LaYRu4P4 (space group P4/mmm) was studied in r2SCAN, where its average volume of lanthanum atoms by Bader partitioning equals 21.6 Å^3, its average volume of yttrium atoms by Bader partitioning equals 14.2 Å^3, its average volume of ruthenium atoms by Bader partitioning equals 16.2 Å^3 and its average volume of phosphorus atoms by Bader partitioning equals 16.5 Å^3.
BH12LiN4 (space group Pca2_1, #29) was studied in r2SCAN+rVV10, where its average volume of lithium atoms by Bader partitioning equals 3.3 Å^3, its average volume of boron atoms by Bader partitioning equals 4.0 Å^3, its average volume of nitrogen atoms by Bader partitioning equals 14.1 Å^3 and its average volume of hydrogen atoms by Bader partitioning equals 6.1 Å^3.
Within r2SCAN+rVV10, Ag2GeTe3 (space group Imm2, #44) is found to have an average volume of silver atoms by Bader partitioning of 24.9 Å^3, an average volume of germanium atoms by Bader partitioning of 21.8 Å^3 and an average volume of tellurium atoms by Bader partitioning of 37.7 Å^3.
NaCl-type NdTe was studied in r2SCAN+rVV10, where its average volume of neodymium atoms by Bader partitioning equals 22.4 Å^3 and its average volume of tellurium atoms by Bader partitioning equals 41.0 Å^3.
Within r2SCAN, RhPd2Al3 (space group P-3m1) is found to have an average volume of rhodium atoms by Bader partitioning of 22.9 Å^3, an average volume of palladium atoms by Bader partitioning of 21.1 Å^3 and an average volume of aluminum atoms by Bader partitioning of 6.1 Å^3.
O8S2TlV (space group R-3, #148) was studied in r2SCAN+U, where its average volume of thallium atoms by Bader partitioning equals 30.7 Å^3, its average volume of vanadium atoms by Bader partitioning equals 8.0 Å^3, its average volume of sulfur atoms by Bader partitioning equals 3.5 Å^3 and its average volume of oxygen atoms by Bader partitioning equals 15.0 Å^3.
Within r2SCAN, Fe2HfTa (space group P4/mmm, #123) is found to have an average volume of hafnium atoms by Bader partitioning of 13.3 Å^3, an average volume of tantalum atoms by Bader partitioning of 15.6 Å^3 and an average volume of iron atoms by Bader partitioning of 15.3 Å^3.
Within r2SCAN, Ag2Sr6Zn (space group Fmmm, #69) is found to have an average volume of strontium atoms by Bader partitioning of 32.0 Å^3, an average volume of silver atoms by Bader partitioning of 48.8 Å^3 and an average volume of zinc atoms by Bader partitioning of 49.4 Å^3.
Within r2SCAN, Ga3Y5 (space group P6_3/mcm, #193) is found to have an average volume of yttrium atoms by Bader partitioning of 19.8 Å^3 and an average volume of gallium atoms by Bader partitioning of 37.7 Å^3.
Ca2SnO4 (space group Pccn) was studied in r2SCAN, where its average volume of calcium atoms by Bader partitioning equals 12.4 Å^3, its average volume of tin atoms by Bader partitioning equals 9.5 Å^3 and its average volume of oxygen atoms by Bader partitioning equals 15.2 Å^3.
Within r2SCAN, malayaite (CaO5SiSn) is found to have an average volume of calcium atoms by Bader partitioning of 12.2 Å^3, an average volume of tin atoms by Bader partitioning of 9.6 Å^3, an average volume of silicon atoms by Bader partitioning of 2.8 Å^3 and an average volume of oxygen atoms by Bader partitioning of 14.7 Å^3.
Within r2SCAN, CsF4Zn (space group C2/c, #15) is found to have an average volume of cesium atoms by Bader partitioning of 32.8 Å^3, an average volume of zinc atoms by Bader partitioning of 7.5 Å^3 and an average volume of fluorine atoms by Bader partitioning of 14.4 Å^3.